According to RPBE, a supported Ni_2 cluster on bare TaC(100) (lowest form found, unreacted with the surface) (remark: the same calculation in r2SCAN+rVV10 missed its lab check) has an energy per atom to break the cluster up completely into isolated adatoms on the surface of 0.46 eV, an adatom detachment energy (one atom, final state an isolated adatom) of 0.92 eV, a formation energy per atom relative to the bulk metal of 0.68 eV and a binding energy per atom relative to free atoms (positive = bound) of 3.45 eV. At the r2SCAN+rVV10 level, a supported Mn_6 cluster on bare NiAl(110) (lowest form found, unreacted with the surface) (remark: this method missed its lab check) shows an energy per atom to break the cluster up completely into isolated adatoms on the surface of 0.16 eV, an adatom detachment energy (one atom, final state an isolated adatom) of 0.24 eV, a binding energy per atom relative to free atoms (positive = bound) of 3.08 eV, a binding energy relative to separate adsorbed clusters of 4 and 2 atoms (positive if bound) of 0.64 eV and a binding energy relative to separate adsorbed clusters of 3 and 3 atoms (positive if bound) of 0.64 eV. According to HSE06+D3(BJ)//r2SCAN+rVV10, a supported W_2 cluster on bare InP(110) (lowest form found, including any reaction with the surface) (remark: the same calculation in r2SCAN+rVV10 missed its lab check; an atom lies within the surface; the lowest form lies wholly beneath the top layer; it reacts with the surface, and a lower structure may well be missing) has an energy per atom to break the cluster up completely into isolated adatoms on the surface of 0.57 eV. At the PBEsol level, a supported Co_2 cluster on bare AlN(10-10) (lowest form found, unreacted with the surface) (remark: the same calculation in r2SCAN+rVV10 missed its lab check) shows an energy per atom to break the cluster up completely into isolated adatoms on the surface of 0.32 eV, an adatom detachment energy (one atom, final state an isolated adatom) of 0.65 eV, a formation energy per atom relative to the bulk metal of 2.18 eV and a binding energy per atom relative to free atoms (positive = bound) of 3.64 eV.